First-principles data

Compound; Space group; Theory; Result
CdCoGe2O6; C2/c; r2SCAN+U; volume 11.9 Å³/atom
Ba2YMnTe5; Cmc21, orthorhombic; r2SCAN+rVV10; "field gradient Vzz (Y) -1.65 ×10²¹ V/m²; field gradient's asymmetry (Y) 0.94; field gradient Vzz (Mn) 0.73 ×10²¹ V/m²; field gradient's asymmetry (Mn) 0.63; quadrupole coupling size (Mn) 5.85 MHz; highest NQR line (Mn) 1.65 MHz"
C14H17N3S; P-1, triclinic; r2SCAN+rVV10; "mean Bader basin volume (C) 10.1 Å³; mean Bader basin volume (H) 6.0 Å³; mean Bader basin volume (N) 15.7 Å³; mean Bader basin volume (S) 32.0 Å³"
NiPd2Sb4; C2/m; r²SCAN; "elastic constant (C44) 45.7 GPa; elastic constant (C55) 35.3 GPa; elastic constant (C66) 39.3 GPa; elastic constant (C15) -17.1 GPa; elastic constant (C25) 10.1 GPa; elastic constant (C35) 10.4 GPa"